First-principles data

According to r2SCAN meta-GGA, Sc7Rh2Te2 (space group Imm2) has a colour CIELAB (L*) of 69, a colour CIELAB (a*) of 6, a colour CIELAB (b*) of 1 and a colour CIELAB (C*) of 6. According to r2SCAN meta-GGA, Mg3Ag3Ga8 (space group Immm) has a colour CIELAB (L*) of 88, a colour CIELAB (a*) of -1, a colour CIELAB (b*) of 0.00 and a colour CIELAB (C*) of 1. According to r2SCAN meta-GGA, VNi2P3 (space group Pmc21) has a colour CIELAB (L*) of 75, a colour CIELAB (a*) of 0.00, a colour CIELAB (b*) of 2 and a colour CIELAB (C*) of 2. At the r2SCAN meta-GGA level, CaScB4 (space group P6/mmm) shows a colour CIELAB (L*) of 68, a colour CIELAB (a*) of -10, a colour CIELAB (b*) of 0.00 and a colour CIELAB (C*) of 10. At the r2SCAN meta-GGA level, Sc2NiCu3 (space group R-3m) shows a colour CIELAB (L*) of 79, a colour CIELAB (a*) of 0.00, a colour CIELAB (b*) of 2 and a colour CIELAB (C*) of 2. At the r2SCAN meta-GGA level, Ca4AlSn3 (space group Pmm2) shows a colour CIELAB (L*) of 73, a colour CIELAB (a*) of -5, a colour CIELAB (b*) of -1 and a colour CIELAB (C*) of 5. According to r2SCAN meta-GGA, HfTaMnRu (space group P4mm) has a colour CIELAB (L*) of 78, a colour CIELAB (a*) of 1, a colour CIELAB (b*) of -3 and a colour CIELAB (C*) of 3. According to r2SCAN meta-GGA, Zr8C4N3 (space group C2/m) has a colour CIELAB (L*) of 73, a colour CIELAB (a*) of 3, a colour CIELAB (b*) of 13 and a colour CIELAB (C*) of 13. According to r2SCAN meta-GGA, Zn12InAl6 (space group R-3m) has a colour CIELAB (L*) of 94, a colour CIELAB (a*) of 0.00, a colour CIELAB (b*) of 0.00 and a colour CIELAB (C*) of 0.00. At the r2SCAN meta-GGA level, HfPdAl (space group P-62m) shows a colour CIELAB (L*) of 80, a colour CIELAB (a*) of -1, a colour CIELAB (b*) of 3 and a colour CIELAB (C*) of 3. According to r2SCAN meta-GGA, YIrSi3 (space group I4mm) has a colour CIELAB (L*) of 78, a colour CIELAB (a*) of 3, a colour CIELAB (b*) of -1 and a colour CIELAB (C*) of 3. According to r2SCAN meta-GGA, V2CuSn (space group P4/mmm) has a colour CIELAB (L*) of 77, a colour CIELAB (a*) of 0.00, a colour CIELAB (b*) of -1 and a colour CIELAB (C*) of 1.